TiNiCu2 in P4/nmm
functional: GGA-PBEsol
lowest zone-center optical phonon frequency (negative if imaginary): 95.99 cm⁻¹

Pd9Co2Mn in P4/mmm, No. 123, lattice fixed to that of MnCo2Ni9
functional: r²SCAN
S-wave velocity of the polycrystalline material: 3.580 km/s
Debye temperature from elastic constants: 543.3 K

Ga6Ba4O12S in I-43m, No. 217
functional: GGA-PBEsol
ΔHf: -2.27 eV per atom

K2N2Cl in C2/m, No. 12
functional: GGA-PBEsol
V/N: 23.0 Å3/atom

Au3Mo in R-3m, No. 166
functional: r²SCAN+rVV10
average electron speed at the Fermi level: 5.505 10⁵ m/s

C4H8N2O2Se in P-1, +1% biaxial strain in the (010) plane
functional: HSE06+D3
largest Se–ligand distance in the first coordination shell: 1.931 angstrom
perpendicular strain ε⊥ along the (010) normal: -0.730 %

mu-Co7Nb6, uniaxial strain ε = -2% along [0001]
functional: GGA-PBEsol
electronic density of states near the Fermi level (within about 0.4 eV): 1.212 states/eV per atom
near-EF spin polarization: -4.24 %
maximum spin magnetic moment on a single atom: 0.849 μ_B
strain energy: 5.732 meV atom⁻¹
stress along the uniaxial loading direction (positive for tension): -6.838 GPa

Sb4Ta2O11 in P-1, No. 2
functional: M05
computed Eg: 4.65 eV

V7Ge in I4/mmm, No. 139
functional: PET-OMat-S (machine-learned potential)
lowest zone-center optical phonon frequency (negative if imaginary): 114.2 cm⁻¹

SrO in Pm-3m, No. 221, pressurized to 10 GPa
functional: PBEsol+D3
effective mass of electrons: 0.44 m0
experiment: SrO (Fm-3m) at ambient pressure: electron mass 0.77 m_e (polaron, Hall mobility)

Au2Hf in I4/mmm, No. 139
functional: LAK
ΔHf: -0.48 eV per atom

Ni3CoFe in R3m, No. 160, pressurized to 8 GPa
functional: GGA-PBEsol
V/N: 10.2 Å3/atom

Al3In2PAs4 in Imm2, No. 44, (001) biaxial strain, ε = +1%
functional: GGA-PBEsol
V/N: 24.6 Å3/atom

chalcopyrite AgAlS2 in I-42d, +3% shear strain between [110] and [001]
functional: PBEsol+D3(BJ)
remark: doubtful
hole effective mass mh* harmonically averaged over directions: 1.212 m0

AgCoCaSi2 in I-4m2, No. 119
functional: r²SCAN
S-wave velocity of the polycrystalline material: 3.445 km/s
Debye temperature from elastic constants: 441.5 K

FeGeAl in I4mm, No. 107
functional: PET-OMat-S (machine-learned potential)
bulk elastic modulus: 131 GPa